DFT results

HSE06+D3 gives Ag2SiSe2S (#36) a calculated least direct gap of 2.43 eV, a calculated band gap with spin-orbit coupling of 1.83 eV, a density of 5.38 g/cm³ and an energy above competing phases of 52 meV/atom.
r²SCAN+U predicts that V2MgO5(010) surface (#63) (on: anion) has an adsorption energy of CH3 on an anion of 0.69 eV.
r²SCAN gives InNb4Ti (#65) a volume of 18.2 Å³/atom.
an independent-particle absorption spectrum (r²SCAN+U, shifted to HSE06's gap) predicts that manganese tellurite (MnTeO3) (#62) (gap: HSE06, wavelength: 589, thickness: 500) has a calculated height of the onset of absorption above the band gap of 0.15 eV, a refractive index at 589 nm of 2.21 and a birefringence at 589 nm of 0.132.
HSE predicts that WZrO5 (#15) has a calculated least direct gap of 4.13 eV, a calculated band gap with spin-orbit coupling of 4.08 eV, a density of 4.77 g/cm³ and an energy above competing phases of 86 meV/atom.
r²SCAN gives IrZrHf(011) surface (#69) a surface energy of 2.10 J/m2.
DD-r²SCANH with spin-orbit coupling predicts that AlAgTeSe (#24) has a calculated band gap of 2.26 eV.
the study of a defect (r²SCAN+rVV10, against HSE06's band edges) gives copper at an interstitial site in SnCdAsP (#24) a defect's formation energy in mid-gap, under the growth that favours it of 0.86 eV and an interstitial's formation energy in mid-gap, from its element of 0.84 eV.
r²SCAN+rVV10 predicts that Sn3Ag4Se8(10-14) surface (#166) has a surface energy of 0.44 J/m2.
r²SCAN+rVV10 gives MgY2Se4 spinel(100) surface an ionization energy of 5.81 eV.
r²SCAN gives Zn8Y2Ba2O13 (#8) a density of 5.53 g/cm³, an energy above competing phases of 45 meV/atom and a cohesive energy of 4.68 eV/atom.
r²SCAN gives Al2Mo3Si4 (#5) a net moment of 0.00 μB/atom.
r²SCAN gives Sr2NiGe3 (Fmmm) a net moment of 0.00 μB/atom.
r²SCAN gives Ni2Fe5(105) surface (#139) a work function of 4.47 eV.
r²SCAN gives GaCu2BO4(114) surface (#82) a surface energy of 0.80 J/m2.
r²SCAN predicts that BaZnOTe (Cmcm) has a density of 6.08 g/cm³, an energy above competing phases of 92 meV/atom and a cohesive energy of 3.94 eV/atom.